Crystal & Space group & Method & Remark & Mixing energy relative to Rh$_{3}$Co$_{3}$Al$_{2}$ and Ag$_{3}$Co$_{3}$Al$_{2}$ in the Pm structure [meV atom⁻¹] \\
\hline
monoclinic Ag$_{3}$Rh$_{3}$Co$_{6}$Al$_{4}$ & Cm & GGA-PBEsol & doubtful: the cell and its end members may not have kept one structure & 74.37 \\
orthorhombic Ag$_{5}$RhCo$_{6}$Al$_{4}$ & Fmm2 & PET-OMat-S (machine-learned potential) & doubtful: the cell and its end members may not have kept one structure & 21.77 \\